Calculated properties

GeSiCSn [P63mc], neutral C vacancy, 32-atom cell by DFT-PBEsol -> density of states within about 0.4 eV of the Fermi level 0.166 states/eV per atom
WMo2 [P-3m1, trigonal], Cr_{W}, 1-in-9 replacement by DFT-r2SCAN -> density of states within about 0.4 eV of the Fermi level 0.577 states/eV per atom
Hf3CN2 [C2/m, monoclinic], Cl_{C}, 1-in-5 replacement by DFT-PBEsol -> density of states within about 0.4 eV of the Fermi level 0.285 states/eV per atom
Sn2GeSi [P3m1] by DFT-r2SCAN -> density of states within about 0.4 eV of the Fermi level 0.216 states/eV per atom
HfZrC [Pmn21], Mo substituting for Hf, 1 in 8 by DFT-r2SCAN -> density of states within about 0.4 eV of the Fermi level 0.536 states/eV per atom
Si3C [P-4m2, tetragonal] by LAK -> density of states within about 0.4 eV of the Fermi level 0.057 states/eV per atom
KTiZrSnO6 [Cm, monoclinic] by DFT-r2SCAN (remark: doubtful: the average over energy may be far from the value at the Fermi level itself, and can even change the other way) -> density of states within about 0.4 eV of the Fermi level 0.246 states/eV per atom
CaCuP [P6_3/mmc, hexagonal], neutral Cu_{P}, 24-atom supercell by DFT (LDA) -> density of states within about 0.4 eV of the Fermi level 0.249 states/eV per atom
NaAgSc2Te4 [P4/mmm, tetragonal] by DFT-PBE -> density of states within about 0.4 eV of the Fermi level 0.309 states/eV per atom
MnCo3PtNi3 [P-4m2, tetragonal] by DFT-PBE -> density of states within about 0.4 eV of the Fermi level 1.357 states/eV per atom, spin polarisation near the Fermi level -24.56 %, largest spin moment on one atom 2.751 μB
Si3C2Ge [Pmm2, orthorhombic], Ga_{Si} (site 2 of 4), 1-in-12 replacement by DFT-PBEsol -> density of states within about 0.4 eV of the Fermi level 0.109 states/eV per atom
TaRe [Cmmm, orthorhombic] by DFT-PBEsol -> density of states within about 0.4 eV of the Fermi level 0.520 states/eV per atom
tetragonal WSi2, vanadium-on-W substitution, 20% V doping by PW91 -> density of states within about 0.4 eV of the Fermi level 0.230 states/eV per atom
ZrTiN [Cmmm, orthorhombic] by DFT-PBE -> density of states within about 0.4 eV of the Fermi level 0.543 states/eV per atom
CoNiSi4 [R-3m, rhombohedral], neutral Si_{Ni}, 24-atom supercell by WC -> density of states within about 0.4 eV of the Fermi level 0.259 states/eV per atom
NbSiC2 [P6_3mc, hexagonal], N_{C} (next to 1 Nb and 3 Si), 1-in-16 replacement by DFT-PBE -> density of states within about 0.4 eV of the Fermi level 0.451 states/eV per atom
PtCuAl3 [P3m1], Ag substituting for Pt, under +2% of biaxial strain in the (0001) plane, 1 in 9 by DFT-r2SCAN (remark: doubtful) -> density of states within about 0.4 eV of the Fermi level 0.226 states/eV per atom
HfCoNiSi2 [I-4m2, tetragonal], Pd_{Co}, 1-in-5 replacement by DFT-PBEsol -> density of states within about 0.4 eV of the Fermi level 0.617 states/eV per atom, spin polarisation near the Fermi level -1.48 %, largest spin moment on one atom 0.334 μB
SnSiGe2 [P6_3mc, hexagonal], Nb_{Sn}, 25% Nb-doped, at a (0001) biaxial strain of +0.8% (ordered structure's axes) by LDA (VWN) -> density of states within about 0.4 eV of the Fermi level 0.277 states/eV per atom
fcc Ag by DFT (LDA) (remark: doubtful) -> density of states within about 0.4 eV of the Fermi level 0.255 states/eV per atom
SnSTe [P3m1, trigonal], Ga_{Sn} (site 2 of 4), 8.33% Ga doping by r²SCAN+D3(BJ) -> density of states within about 0.4 eV of the Fermi level 0.258 states/eV per atom
NbMoN2 [P3m1, trigonal] by DFT-r2SCAN -> density of states within about 0.4 eV of the Fermi level 0.311 states/eV per atom
Mg5In [P-62m, hexagonal], neutral V_{Mg} (next to 3 In and 9 Mg), 36-atom supercell by DFT-PBE -> density of states within about 0.4 eV of the Fermi level 0.335 states/eV per atom
Ni3Sn3Bi [Cm, monoclinic], Cu_{Ni} (next to 1 Bi, 3 Ni and 6 Sn), 16.7% Cu doping by r²SCAN+SOC -> density of states within about 0.4 eV of the Fermi level 0.412 states/eV per atom
TiMo3N4 [P-6m2] by DFT-PBE -> density of states within about 0.4 eV of the Fermi level 0.445 states/eV per atom
La3Al11 [C2/m, monoclinic] by AM05 -> density of states within about 0.4 eV of the Fermi level 0.381 states/eV per atom
AgInSTe [R3m, rhombohedral], neutral V_{In}, 28-atom supercell by DFT-PBEsol -> density of states within about 0.4 eV of the Fermi level 0.417 states/eV per atom
RuPt [P4/mmm, tetragonal], Pd_{Pt}, 25% Pd doping, -1.6% biaxial strain in the (001) plane by LDA (VWN) -> density of states within about 0.4 eV of the Fermi level 1.329 states/eV per atom
Ti3CN2 [P-3m1, trigonal], Mo_{Ti} (next to 6 N), 8.33% Mo doping by AM05 -> density of states within about 0.4 eV of the Fermi level 0.354 states/eV per atom
B2 MgSc [Pm-3m, cubic], neutral Sc_{Mg}, 32-atom supercell by DFT-r2SCAN -> density of states within about 0.4 eV of the Fermi level 1.106 states/eV per atom
WMoGe2Si2 [Cm, monoclinic], neutral V_{Si} (next to 5 Ge, 3 Mo and 2 W), 36-atom supercell by DFT-r2SCAN -> density of states within about 0.4 eV of the Fermi level 0.316 states/eV per atom
VTaC2 [P4/mmm, tetragonal], N_{C} (next to 4 Ta and 2 V), 1-in-16 replacement by DFT-PBEsol -> density of states within about 0.4 eV of the Fermi level 0.493 states/eV per atom